Calculated properties

PBEsol on r²SCAN geometries predicts that Au migration by the vacancy mechanism in Ti5Si3 (space group P63/mcm) (on Ti's site, paired with a vacancy of Ti, rich limits set by the pure elements or spontaneous vacancies, ignoring other compounds) (remark: the same calculation in r2SCAN missed its lab check; diffusion in real samples may be far faster) has an activation energy of diffusion with equilibrium vacancies (Ti-rich) of 5.48 eV and an activation energy of diffusion with equilibrium vacancies (Si-rich) of 4.13 eV.
ωB97M-V//r²SCAN+rVV10 gives ZnEt2 adsorbed on bare rutile TiO2(110) (coverage 0.87 per nm², reacted: split into ZnC2H5 (on O) and C2H5 (on Ti), 1 Zn-C bond opened) (remark: not checked against measurements; depends on the slab's thickness; other products may be lower) a reactive adsorption energy from the gas (negative if exothermic) of -1.61 eV.
r²SCAN gives an O atom (bonded to 2 In and 1 Ga; 3.88 Å from the defect) at interstitial H (charge +1; as a hydroxyl; nearest metals In at 2.5 Å, In at 2.5 Å, In at 3.0 Å, In at 3.0 Å and In at 3.0 Å) in amorphous In-Ga-Zn oxide (In:Ga:Zn = 5:1:3) (remark: such values missed their lab check; a learned potential made the glass; the sign means little, as η is near 1) a quadrupole coupling C_Q of ¹⁷O of -4.38 MHz and a field-gradient asymmetry η of 0.99.
HSE06 + transition-state theory with a kT/h prefactor gives a Si dangling bond (backed by two Si and one O) near the interface of HfO2/SiO2 on Si(001) (0.6 Å into the Si from interface 1, the upper (001) face of Si against SiO2, total charge 0, reaction: Si-H + HCl → Si-Cl + H2) (remark: one path at one site in one model; not checked against measurements) a log10 of the zero-point-corrected forward rate per second (at 125 °C) of -20.2 and a log10 of the zero-point-corrected forward rate per second (at 400 °C) of -6.5.
rev-vdW-DF2 gives an ordered monolayer of the sulfonic acid C12H26O3S (R-SO3H → RSO3* + H*, R = dodecyl, H* on a surface anion) on Al$_{2}$O$_{3}$(0001) (α phase, clean surface) (2-molecule cell, 3.41 molecules/nm²) (remark: this kind of calculation missed its lab check) a monolayer thickness (from the uncoated surface's top atom to the molecules', not counting H) of 12.7 Å.
a collision-limit estimate on CCSD(T)//PBE0-D3(BJ) with Lindemann falloff gives the gas-phase reaction CH3CH2CHCH2 → CH3CHCHCH2 + H (remark: not checked against measurements) a log10 of an upper bound on the rate constant in s⁻¹ (300 °C, in 100 Pa of N2) of -15.0.
PBEsol + Boltzmann transport gives Pd$_{3}$Ca$_{2}$Ge (space group R-3m) (remark: the same calculation in r2SCAN missed its lab check) a phonon-limited resistivity at 373 K (along a) of 22.7 μΩ cm, a phonon-limited resistivity at 373 K (along c) of 10.1 μΩ cm and a phonon-limited resistivity at 373 K (averaged over directions) of 16.0 μΩ cm.
rev-vdW-DF2//r²SCAN+rVV10 gives the etch step CF4(g) → CF3 (on 1 Ir) + F (on 1 Ir) (CF4 breaking its C-F bond) on bare Ir(111) (1.02 nm² cell) (remark: not checked against measurements) an adsorption energy before reaction (negative if bound) of -0.14 eV and a reaction energy (from the separated reactants to the product) of -0.08 eV.
r²SCAN predicts that cleavage fracture on (011) planes in TiSi$_{2}$ (space group Fddd) (C54, lattice parameters b < a < c, interplanar spacing at the cut 2.08 Å, Ti and Si in the top layer of each surface) (remark: r2SCAN probably overstates the clean faces' magnetism) has a rigid separation energy (at a rigid opening of 1.05 Å) of 2.631 J/m², a rigid separation energy (at a rigid opening of 1.4 Å) of 3.258 J/m², a rigid separation energy (at a rigid opening of 1.9 Å) of 3.745 J/m², a rigid separation energy (at a rigid opening of 2.6 Å) of 4.020 J/m², a rigid separation energy (at a rigid opening of 3.6 Å) of 4.141 J/m² and a rigid separation energy (rigidly separated, far apart) of 4.182 J/m².
HSE06 on r²SCAN+rVV10 geometries gives WS$_{2}$ (2H polytype, P63/mmc) containing 7.7×10²⁰ V atoms per cm³ on 4.17% of its W lattice sites (layered bulk, neutral dopants in a periodic supercell, undoped r2SCAN+rVV10 lattice parameters, without SOC) (remark: this method missed its lab check) an optical effective mass along c (undoped host with as many holes in rigid bands) of 0.889 m_e and an optical effective mass perpendicular to c (undoped host with as many holes in rigid bands) of 0.682 m_e.
RPBE//rev-vdW-DF2 predicts that the elementary step SiF$_{3}$I* + * → SiF$_{3}$* + I* on tetragonal MoSi$_{2}$(112) with Si termination (remark: the reactant is unbound in this method, so this means little) has an activation barrier from the adsorbed reactant of 0.47 eV.
LDA on r²SCAN+rVV10 geometries predicts that a freestanding (011)-oriented Hf$_{0.5}$Zr$_{0.5}$O$_{2}$ thin film 8 cation layers thick, cut from the ferroelectric orthorhombic Pca2_1 phase (polar along c, Hf and Zr ordered in alternate layers, after adsorption of 3 H$_{2}$O on each face of the 37 Å² cell) (remark: not checked against measurements) has an energy of the crystal that it was cut from relative to the bulk monoclinic (P21/c) phase of 43.3 meV per cation.
HSE06 predicts that Ti hopping between interstitial positions in HfO$_{2}$ (space group Pca2$_{1}$) (path: the lowest for long-range travel along one line, charge +2) (remark: depends on the cell's size; a change of spin could lower the barrier; not checked against measurements) has a migration barrier of 2.99 eV and a migration volume (positive if pressure raises the barrier) of -1.8 Å³.
ωB97M-V//ωB97X-D3(BJ) gives gaseous FeOBr⁺ (quintet, cation of: bromooxoiron) an electronic energy of the septet relative to the quintet of 0.42 eV.
HSE06+rVV10 on r²SCAN+rVV10 geometries predicts that lone aluminum atom on a free-standing one-layer 1H-MoS$_{2}$ membrane with one missing S atom in the top face (remark: not checked against measurements; assumes that the spin changes freely) has a barrier to pass through the sheet from where it lands (from above) of 4.04 eV and a barrier to pass through the sheet from where it lands (from below) of 3.36 eV.
r²SCAN+rVV10//rev-vdW-DF2 predicts that CH3C(CH3)NH adsorbed on Rh(111) (remark: the same calculation in rev-vdW-DF2 missed its lab check on binding energies; the slab's lower magnetic state isn't used) has a harmonic free energy of adsorption at 10 Pa (200 °C) of -0.50 eV, a harmonic free energy of adsorption at 10 Pa (300 °C) of -0.21 eV and a harmonic free energy of adsorption at 10 Pa (400 °C) of 0.08 eV.